Computed values

[r2SCAN] Ga3VNb4(101) surface (I4/mcm), slab thickness = 8.9 Å: vacuum work function = 4.04 eV
[optPBE-vdW] δ-Al3Pd2(11-20) surface, slab thickness = 8.4 Å: vacuum work function = 4.80 eV
[PBEsol] CoRuMnSi(110) surface (F-43m), slab thickness = 4.0 Å: vacuum work function = 4.73 eV
[HSEsol] In4CuPt2(10-11) surface (R-3m), slab thickness = 7.4 Å: vacuum work function = 4.14 eV
[optB88-vdW] Ta5Ni8 (R-3m), (10-11) surface, 12.2 Å film: vacuum work function = 4.18 eV
[HSE06] Ru2VMg(110) surface (P4/mmm), slab thickness = 6.3 Å: vacuum work function = 4.47 eV
[r²SCAN+rVV10] W2SeTe3 (Pm), 2D form, number of layers: 1 (remark: doubtful): vacuum work function = 4.49 eV
[LDA] TeSeF (P-1), 2D form, number of layers: 1 (remark: doubtful): vacuum work function = 5.68 eV
[r²SCAN+D3(BJ)] Rh2Mo(100) surface (Pnma), slab thickness = 7.1 Å: vacuum work function = 4.69 eV
[LDA+U] NpOI (P4/nmm), 2D form, 2-layer stack (remark: doubtful): vacuum work function = 4.42 eV
[HISS] HfBeSi(11-20) surface (P63/mmc), slab thickness = 5.5 Å: vacuum work function = 4.33 eV
[r²SCAN+SOC] Sn2Au3Pd2(100) surface (C2/m), slab thickness = 4.6 Å: vacuum work function = 4.51 eV
[r2SCAN] CuPd3Fe(100) surface (Cmcm), slab thickness = 5.8 Å: vacuum work function = 4.73 eV
[SOGGA] Ga3Mn2Ti, thin film exposing the (100) face, film thickness ca. 8 Å, Miller indices {110} referred to the underlying tetragonal lattice (remark: doubtful): vacuum work function = 4.32 eV
[HSE06] BaMg2AgZn (I4mm), (100) surface, 4.6 Å film: vacuum work function = 2.77 eV
[PBEsol] Ti3Nb2Al2 (R-3m), (0001) surface, 20.0 Å film: vacuum work function = 3.25 eV
[SG4] Sn2NiLa6(111) surface (Fm-3m), slab thickness = 11.7 Å: vacuum work function = 2.67 eV
[LDA] WTa2Ge3Si3(001) surface (C2), slab thickness = 19.8 Å: vacuum work function = 4.46 eV
[PBEsol] GaTi3, thin film exposing the (111) face, thickness ≈ 9 Å, Au substituted for the outermost Ga: vacuum work function = 4.37 eV
[PBEsol] InNb4Te4Se4(001) surface (F-43m), slab thickness = 5.5 Å: vacuum work function = 4.73 eV
[N12] In2Au4Sb(10-11) surface (R-3m), slab thickness = 15.6 Å: vacuum work function = 4.16 eV
[r²SCAN+SOC] BiBaS2F(100) surface (P4/nmm), slab thickness = 6.3 Å (remark: doubtful: this method may have relaxed the cell to another structure than the given one): vacuum work function = 4.33 eV
[optB88-vdW] TaLaSi3(11-20) surface (P63/mmc), slab thickness = 6.2 Å: vacuum work function = 4.66 eV
[r2SCAN] AlAg8(001) surface (I4/mmm), slab thickness = 6.1 Å: vacuum work function = 4.31 eV
[HISS] Al4Ni4CoTi(010) surface (Cm), slab thickness = 4.1 Å: vacuum work function = 4.79 eV
[PBEsol] Ir5Mo(110) surface (C2/m), slab thickness = 10.4 Å: vacuum work function = 5.38 eV
[PBEsol] Rh2YB2C, thin film exposing the (100) face, thickness ≈ 8 Å, Ir substituted for the outermost Rh: vacuum work function = 4.71 eV
[AM05] PtRuTa2(001) surface (C2/m), slab thickness = 9.7 Å: vacuum work function = 3.92 eV
[TASK] AlZnZr2(100) surface (I4/mmm), slab thickness = 8.6 Å: vacuum work function = 3.44 eV
[HSE06] AlInPt2Mg4(11-20) surface (P-6m2), slab thickness = 4.5 Å: vacuum work function = 3.82 eV
[mBEEF] PtRhGe2(010) surface (Pmn21), slab thickness = 11.1 Å: vacuum work function = 4.90 eV
[WC] L10 FeNi (P4/mmm), (110) surface, 5.2 Å film: vacuum work function = 4.38 eV